Computed values

| Formula | Space group | System | Method | Remark | Result |
|---|---|---|---|---|---|
| V2MoAu | P4/mmm | (110) surface, 4.4 Å film | r2SCAN | - | electronic DOS in a window of about ±0.2 eV centered on the Fermi energy 1.108 states/eV per atom |
| ZrHf2N(100) slab | No. 65 | 7.2 Å film | HSE06 | - | electronic DOS in a window of about ±0.2 eV centered on the Fermi energy 0.567 states/eV per atom |
| Sn2Sc6O(111) slab | No. 225 | 10.2 Å film | r2SCAN | - | electronic DOS in a window of about ±0.2 eV centered on the Fermi energy 1.230 states/eV per atom |
| GaNi2V | No. 139 | - | LDA | - | electronic DOS in a window of about ±0.2 eV centered on the Fermi energy 0.924 states/eV per atom; average Fermi velocity 2.029 10⁵ m/s |
| SnPd2BaSb(010) slab | No. 11 | 7.0 Å film | r2SCAN | - | electronic DOS in a window of about ±0.2 eV centered on the Fermi energy 0.590 states/eV per atom |
| Ga2Ta3N(001) slab | No. 213 | 7.0 Å film | PBEsol | - | electronic DOS in a window of about ±0.2 eV centered on the Fermi energy 0.631 states/eV per atom |
| Zr3HfCN3(110) slab | No. 99 | 6.9 Å film | r²SCAN+SOC | - | electronic DOS in a window of about ±0.2 eV centered on the Fermi energy 0.218 states/eV per atom |
| Ti4InSbN2 | P-6m2 | (11-20) surface, 4.7 Å film | HSE06 | - | electronic DOS in a window of about ±0.2 eV centered on the Fermi energy 0.364 states/eV per atom |
| Pt2NiCuAl6 | P3m1 | - | r2SCAN | - | electronic DOS in a window of about ±0.2 eV centered on the Fermi energy 0.191 states/eV per atom |
| AlFe3Si2 | No. 123 | - | HSE12s | - | electronic DOS in a window of about ±0.2 eV centered on the Fermi energy 0.189 states/eV per atom |
| TaNb2Co9 | - | (0001) film, about 12 Å thick (on the ordered crystal's own axes), with Pt for the outermost Co | PBEsol | - | electronic DOS in a window of about ±0.2 eV centered on the Fermi energy 0.851 states/eV per atom; DOS spin polarization near EF 0.45 %; maximum local spin moment 0.358 μ_B |
| RuO3 | P6322 | - | TM | - | electronic DOS in a window of about ±0.2 eV centered on the Fermi energy 0.409 states/eV per atom |
| MoNbGe4 | No. 12 | - | rev-vdW-DF2 | - | electronic DOS in a window of about ±0.2 eV centered on the Fermi energy 0.321 states/eV per atom |
| CuNi2Co | No. 139 | - | mTASK | - | electronic DOS in a window of about ±0.2 eV centered on the Fermi energy 0.796 states/eV per atom; average Fermi velocity 3.125 10⁵ m/s; DOS spin polarization near EF -71.79 %; maximum local spin moment 2.212 μ_B |
| BaAgGa3 | I4mm | (100) surface, 6.7 Å film | PBEsol | doubtful | electronic DOS in a window of about ±0.2 eV centered on the Fermi energy 0.699 states/eV per atom |
| IrSrSi(100) slab | No. 129 | 10.2 Å film | HSE06 | doubtful | electronic DOS in a window of about ±0.2 eV centered on the Fermi energy 0.539 states/eV per atom |